Simulation summary

formula & space group & method & surface energy [J/m2] \\
\hline
intermetallic Y7CdGa16(100) slab & Amm2 & r2SCAN & 1.32 \\